the reaction Ru(tmm)(CO)3* → Ru(CH2C(CH)CH2)(CO)3* + H* on Ru(0001) (tmm: trimethylenemethane) was studied in r²SCAN+rVV10//rev-vdW-DF2 (remark: the same calculation in rev-vdW-DF2 missed its lab check), where its activation barrier from the adsorbed reactant equals 0.38 eV and its energy of the transition state relative to the gas-phase reactant equals -3.62 eV.

Within RPBE//rev-vdW-DF2, BCl<sub>3</sub>* → BCl<sub>2</sub>* + Cl* on Mo(321) already carrying 23.4 × 10¹⁴ B adatoms/cm² (slab cell with a surface area of 1.11 nm²) (remark: the surface itself rearranges; the layer rearranges into a lower form than its reference; an adsorbed state may be short-lived; the layer has a lower arrangement that the search missed; the saddle has no imaginary mode on a rigid slab; counts from the reactant's rearranged layer; the reactant is unbound in this method, so this means little) is found to have an activation barrier from the adsorbed reactant of 0.05 eV.